V_N (q = 0) (site 1 of 5) in ordered In0.2Al0.8N in R3m (40 atoms per supercell, pure elements as reference) was studied in DFT (PBEsol), where its defect formation enthalpy ΔHf equals 1.46 eV.